* (111)-oriented aluminum with 7.3 × 10¹⁴ oxygen atoms/cm² added to its bare surface, recoil ejection of O from the surface, T = 0 K, cell area A = 0.83 nm², E_recoil = 10.56 eV, outward and ⊥ surface, outermost O bound to 3 substrate Al atoms, single trajectory: r2SCAN molecular dynamics maximum restoring force F_max on O 5.67 eV/Å, vertical distance risen by O at the point of strongest force 0.89 Å, polar emission angle as the O comes clear of the surface 14 degrees, lateral KE of the ejected O as it comes clear 0.04 eV, E_kin of the slab at the instant the ejected O clears the surface 0.85 eV, maximum atomic displacement in the slab as the O atom clears the surface 1.18 Å